Crystal & Theory & Remark & Result \\
\hline
a single Ni adatom on Rh(111) under 1.5% of biaxial compression & transition-state theory on PBEsol & not checked against measurements; functionals disagree on its spin; only a scale, as the barrier is under 3 kT & rate per path of hopping in the easiest direction (400 °C) 1.8e+11 s⁻¹ \\
single Ta adatom on uncoated MgO(100) & transition-state theory on PBEsol with r2SCAN+rVV10's prefactor & the same calculation in r2SCAN+rVV10 missed its lab check on barriers; functionals disagree on its spin & rate per path of hopping in the easiest direction (25 °C) 0.94 s⁻¹; rate per path of hopping in the easiest direction (100 °C) 260 s⁻¹; rate per path of hopping in the easiest direction (250 °C) 160000 s⁻¹; rate per path of hopping in the easiest direction (400 °C) 5.4e+06 s⁻¹ \\
a single Cu adatom on monolayer 1T-PtS2 & transition-state theory on r2SCAN+rVV10 & this method missed its lab check on barriers; may depend on the cell and k-mesh & rate per path of hopping in the easiest direction (25 °C) 8.3e+07 s⁻¹; rate per path of hopping in the easiest direction (100 °C) 6.4e+08 s⁻¹; rate per path of hopping in the easiest direction (250 °C) 6.5e+09 s⁻¹; rate per path of hopping in the easiest direction (400 °C) 2.3e+10 s⁻¹ \\
single Cl adatom on uncoated RuO2(110) & transition-state theory on RPBE with rev-vdW-DF2's prefactor & the same calculation in r2SCAN+rVV10 missed its lab check on barriers; the slab's magnetism may be an artefact & rate per path of hopping in the easiest direction (25 °C) 820 s⁻¹; rate per path of hopping in the easiest direction (100 °C) 67000 s⁻¹; rate per path of hopping in the easiest direction (250 °C) 1e+07 s⁻¹; rate per path of hopping in the easiest direction (400 °C) 1.6e+08 s⁻¹ \\